Simulation summary

- ordered AlP0.75As0.25 (I-42m, no. 121), uniaxial [001] strain of +1.2%: DD-r²SCANH calculated band gap 2.2 eV
- PdSbSe (Pmn21, no. 31): PET-MAD-S 1.6 (machine-learned potential) lowest optical phonon frequency at Γ (imaginary shown as negative) 66.42 cm⁻¹
- Zr2ScN (Cmmm, no. 65): PET-MAD-S 1.6 (machine-learned potential) K_0 100 GPa
- Sn4SiGe3 (Pmm2): mBEEF density of states within about 0.2 eV of the Fermi energy 0.060 states/eV per atom
- 1T-HfSe2 (P-3m1): vdW-DF3-opt1 mean atomic volume 25 Å3/atom
- ScIn4N5 (I4/m): DFT-PBEsol lowest optical phonon frequency at Γ (imaginary shown as negative) 137.7 cm⁻¹
- ZnPt5 (P4/mmm, no. 123): DFT (r2SCAN) electron-phonon resistivity at 300 K 17 μΩ-cm
- Na5Li3O4 (P-43m): DFT (LDA) ε_∞ (isotropic average) 2.999, orientationally averaged refractive index in the long-wavelength limit 1.732, birefringence (n_e − n_o) 0.000
- AgBS2 (C2/c, no. 15): rVV10 lowest optical phonon frequency at Γ (imaginary shown as negative) 46.92 cm⁻¹
- NiAgIn (Imma): DFT-PBEsol (remark: without LO-TO splitting) highest Γ-point phonon frequency 253 cm⁻¹
- AgAlTi2 (P4/mmm, no. 123): DFT (r2SCAN) length of lattice vector a 2.780 Å, lattice constant c 4.234 Å, volumetric mass density 5.851 g/cm^3, average nearest-neighbor distance ⟨d_NN⟩ 2.780 Å, average bond length from Al to its 12 closest atoms 2.853 Å, average bond length from Ag to its 12 closest atoms 2.853 Å
- SnSbSe3 (R-3, no. 148): SevenNet-0+D3(BJ) (machine-learned potential) (remark: doubtful: it relaxed to a cell whose proportions differ from the given one's by over 8%) heat of formation -0.3 eV atom⁻¹